First-principles data

an O vacancy near the interface of amorphous SiO2 on amorphous InGaZnO4, 4.2 Å into the amorphous InGaZnO4 from interface 1, at a site bonded to 1 Ga + 2 In
functional: r2SCAN
remark: one site in one model; a metastable level in HSE06; the glass itself may hold the carrier; not converged with the cell's size; the same calculation in HSE06 missed its lab check
transition level above valence band of amorphous InGaZnO4 (+1/0): 1.42 eV